First-principles data

We ran r2SCAN+U+rVV10 shifted to the HSE06 gap on monoclinic lithium thallium molybdenum chloride LiTlMoCl₆ (space group #5) and found that its principal refractive index at 589 nm (38° from a) is 1.87, its principal refractive index at 589 nm (axis inclined 36° to c) is 1.98 and its refractive index along the b axis at 589 nm is 2.04.
When monoclinic Ca₁₆Mg₁₂Zn intermetallic (space group #8) is calculated with r2SCAN meta-GGA, the mean atomic volume is 32.3 Å^3/atom.